Computed values

- OH-terminated α-Al2O3(0001) with 15.3 bridging OH nm⁻², band of the O-H stretch of hydrogen-bonded OH bonded to two Al (one mode per cell) at the reacting site after the step O-H* + O-Hf(OH)3* → (O)2Hf(OH)2* + H2O (earlier: HfCl4 binds at O-H and loses Cl as HCl, then H2O replaces the grafted group's Cl with OH, releasing HCl (three times)), 1.4 nm² per periodic cell: rev-vdW-DF2 (remark: not checked against measurements; the product may have lower forms) infrared intensity (per cell, field normal to the surface) 0.0 km/mol
- α-cristobalite SiO2(101) surface with 4.9 single silanol groups per nm², band of the O-H stretch of weakly hydrogen-bonded OH bonded to Si (the higher in wavenumber of 2 such; 2 modes per cell) at the reacting site before the step O-H* + SiMe3(NEt2) → O-SiMe2(NEt2)* + CH4, 1.6 nm² per periodic cell: rev-vdW-DF2 (remark: not checked against measurements) infrared intensity (per cell, field normal to the surface) 5.5 km/mol
- β-phase Si3N4 (0001) surface with areal densities of 6.0 NH2/nm² and 6.0 NH/nm², band of the rock of CH3 bonded to N (mixed with the N-C stretch of CH2 bonded to C and N; rock of CH3 bonded to C; the higher in wavenumber of 2 such; one mode per cell) at the reacting site after the step N-Hf(NH2)(NEtMe)2* + NH3 → N-Hf(NH2)2(NEtMe)* + HNEtMe (earlier: Hf(NEtMe)4 binds at N-H and loses NEtMe as HNEtMe, then NH3 replaces the grafted group's NEtMe with NH2, releasing HNEtMe), 1.5 nm² per periodic cell: r2SCAN+rVV10 (remark: not checked against measurements; the product may have lower forms) infrared intensity (per cell, field normal to the surface) 8.3 km/mol
- H-covered Si(001)-2×1, band of the wag of SiH2 bonded to two Si (one mode per cell) at the reacting site before the step H* + H* → H2(g) (with one atom from each of two neighbouring top atoms that aren't dimerised (SiH-H and GeH-H); each site atom also has an outer H), 2.4 nm² cell: r2SCAN+rVV10 (remark: not checked against measurements) infrared intensity (per cell, field normal to the surface) 0.0 km/mol
- amorphous InGaZnO4 with 6.9 OH/nm², band of the bend of OH bonded to Ga and In (the highest in wavenumber of 3 such; one mode per cell) at the reacting site before the step O-H* + O-AlMe2* → (O)2AlMe* + CH4 (earlier: AlMe3 monomer binds at O-H and loses Me as CH4), 1.2 nm² per periodic cell: DFT (PBEsol) (remark: not checked against measurements; one small patch, and a learned potential made the glass; rough, from few k-points) infrared intensity (per cell, summed over both in-plane directions) 55 km/mol
- zinc-blende ZnS(110), with one H2S for each top Zn, a third of them split into SH and H, band of the S-H stretch of hydrogen-bonded SH2 bonded to Zn (the lower in wavenumber of 2 such; one mode per cell), 1.2 nm² cell: DFT (PBEsol) (remark: not checked against measurements; rough, from few k-points) infrared intensity (per cell, summed over both in-plane directions) 4800 km/mol
- hydroxylated m-HfO2(-111) with 2.3 terminal and 2.3 bridging OH groups per nm², band of the C-H stretch of CH2 bonded to Al and C (the higher in wavenumber of 2 such; one mode per cell) at the reacting site after the step O-H* + AlEt3 → O-AlEt2* + C2H6, 1.3 nm² per periodic cell: r2SCAN+rVV10 (remark: not checked against measurements; the product may have lower forms) infrared intensity (per cell, field normal to the surface) 8.1 km/mol
- bare (0001)-oriented Ru, band of the wag of NH2 bonded to two Ru (2 modes per cell) at the reacting site after the step N2H4 → NH2* + NH2* (N2H4 dissociates at its N-N bond), 1.0 nm² per periodic cell: DFT (PBEsol) (remark: not checked against measurements; the product may have lower forms) infrared intensity (per cell, field normal to the surface) 0.0 km/mol